Calculated properties

Compound  Symmetry  System  Functional  Remark  Result
(100) Al2GaInO6 surface  C2/c  film thickness 8.0 Å  PBEsol  -  ionization potential 7.45 eV
HgZn$_{7}$S$_{4}$Te$_{4}$  No. 156  P-on-Te substitution (P$_\text{Te}$) (site 4 of 4), 1/12 substitution  B3LYP  -  computed largest gap near E$_{F}$ 0.225 eV; computed occupied-unoccupied gap 0.000 eV
HfWTi$_{2}$O$_{8}$  No. 65  (0 1 0) face, t$_{film}$ = 10.0 Å  HISS  -  work function Φ 4.16 eV
Au$_{2}$AgZn  No. 166  (11-20) face, t$_{film}$ = 4.3 Å  r2SCAN  doubtful  density of states within about 0.2 eV of the Fermi energy 0.479 states/eV per atom
Cs$_{2}$SiH$_{6}$  No. 164  (11-20) face, t$_{film}$ = 5.7 Å  PBEsol  -  ionization potential 3.40 eV
HfGe2  P6222  (0001) surface, 11.6 Å film  r2SCAN  -  work function Φ 3.83 eV
Ti$_{6}$C$_{2}$O  No. 136  (0 0 1) face, t$_{film}$ = 18.3 Å  HSE06  -  density of states within about 0.2 eV of the Fermi energy 0.432 states/eV per atom
Zn$_{2}$PbTe$_{4}$  No. 42  -  PBEsol  -  density of states within about 0.4 eV of the Fermi energy 0.354 states/eV per atom
MgCdS2  Pmc21  neutral Mg-on-Cd antisite, 32-atom cell, from the pure elements  SOGGA  doubtful: it includes the strain energy of another functional's geometry  formation energy E$_{f}$ -1.47 eV
ScPbIO$_{6}$  No. 149  neutral O-site vacancy (V$_\text{O}$), vs. pure elements, 27 atoms/cell  r2SCAN  -  formation energy E$_{f}$ 2.22 eV
Sr3CaAu8Al4  Imm2  -  PET-OMat-S (machine-learned potential)  -  cell volume per atom 23.8 Å³ per atom
InGa$_{3}$P$_{3}$As  No. 38  B-on-Ga substitution (B$_\text{Ga}$) (next to 1 As and 3 P), 1/12 substitution  r2SCAN  -  unit-cell parameter a 3.919 Å; cell length b 7.876 Å; lattice parameter c 11.17 Å; average distance from the dopant site to its 4 nearest neighbors 2.104 Å; atomic volume change ΔΩ/Ω$_{0}$ -2.950 %